Computed values

## CaPbSe2 (R-3m)
optB88-vdW results
harmonic mean of the directional hole effective masses: 0.282 m_e

## In2SSeTe (#9)
PBEsol+D3(BJ) results
remark: doubtful: it relaxed to a cell whose proportions differ from the given one's by over 8%
harmonic mean of the directional hole effective masses: 0.463 m_e

## NaPbIrH<sub>6</sub> (P3m1)
DFT-LDA results
harmonic mean of the directional hole effective masses: 0.706 m_e
polycrystalline shear modulus in the Voigt-Reuss-Hill approximation: 7.79 GPa
Hill-averaged Young's modulus: 21.40 GPa
stiffness matrix element C11: 71.51 GPa
stiffness matrix element C12: 25.47 GPa

## Sn3ZnO4 (Pm)
DFT (r2SCAN) results
harmonic mean of the directional hole effective masses: 1.602 m_e

## Ag<sub>2</sub>TlPO<sub>4</sub> (I-42m)
DFT (PBEsol) results
harmonic mean of the directional hole effective masses: 1.332 m_e

## SrZrP<sub>2</sub>O<sub>8</sub> (C2/m)
DFT (PBEsol) results
remark: doubtful: two programs disagree under PBEsol
harmonic mean of the directional hole effective masses: 5.301 m_e

## Zn6SeTe5 (R3)
vdW-DF3-opt2 results
harmonic mean of the directional hole effective masses: 0.212 m_e

## AlSc<sub>3</sub>O<sub>6</sub> (R3)
DFT (r2SCAN) results
remark: doubtful
harmonic mean of the directional hole effective masses: 1.425 m_e

## BeCuAlSe<sub>3</sub> (Cm)
DFT (PBEsol) results
remark: doubtful
harmonic mean of the directional hole effective masses: 0.831 m_e

## Ag<sub>2</sub>ZnSiTe<sub>4</sub> (I-42m)
r2SCAN+D3(BJ)-ATM results
harmonic mean of the directional hole effective masses: 0.192 m_e

## NaTlCdTe<sub>2</sub> (C2/m)
DFT (PBEsol) results
harmonic mean of the directional hole effective masses: 0.644 m_e
polycrystalline shear modulus in the Voigt-Reuss-Hill approximation: 9.90 GPa
Hill-averaged Young's modulus: 25.96 GPa
VRH Poisson's ratio: 0.311
longitudinal wave velocity of the polycrystalline aggregate: 2.424 km/s

## MgGa<sub>2</sub>SnN<sub>4</sub> (I-42m)
TASK results
harmonic mean of the directional hole effective masses: 0.456 m_e

## ZnReO3 (R-3)
AM05 results
remark: doubtful
harmonic mean of the directional hole effective masses: 1.201 m_e

## In<sub>2</sub>Ga<sub>2</sub>TeSe<sub>5</sub> (Cm)
r2SCAN+D3(BJ) results
remark: doubtful
harmonic mean of the directional hole effective masses: 0.756 m_e

## Ca<sub>2</sub>Al<sub>3</sub>InO<sub>8</sub> (Pm)
rMS-RPBEl results
remark: doubtful
harmonic mean of the directional hole effective masses: 1.446 m_e

## Cs<sub>2</sub>CaBr<sub>2</sub>I<sub>2</sub> (I4/mmm)
DFT (PBEsol) results
remark: doubtful
harmonic mean of the directional hole effective masses: 1.649 m_e

## Ga<sub>2</sub>Te<sub>2</sub>Se (I4<sub>1</sub>md)
vdW-DF3-opt2 results
harmonic mean of the directional hole effective masses: 0.255 m_e

## SnPbSi<sub>2</sub>S<sub>6</sub> (P312)
r2SCAN+rVV10 results
harmonic mean of the directional hole effective masses: 1.387 m_e

## RbKNb2O6 (R3m)
DFT (r2SCAN) results
remark: doubtful
harmonic mean of the directional hole effective masses: 1.711 m_e

## InSb3STe2Se3 (Cm)
optB88-vdW results
harmonic mean of the directional hole effective masses: 0.453 m_e

## Ba<sub>2</sub>CdO<sub>3</sub> (Immm)
DFT (PBEsol) results
remark: doubtful
harmonic mean of the directional hole effective masses: 0.966 m_e

## Mg<sub>5</sub>Zn<sub>2</sub>O<sub>7</sub> (I4/mmm)
AM05 results
harmonic mean of the directional hole effective masses: 0.831 m_e

## Ba2CdSb2 (Cmc21)
PBEsol+D3(BJ) results
harmonic mean of the directional hole effective masses: 0.216 m_e

## Bi4S4Br2ICl (Fmm2)
SCAN+rVV10 results
harmonic mean of the directional hole effective masses: 0.515 m_e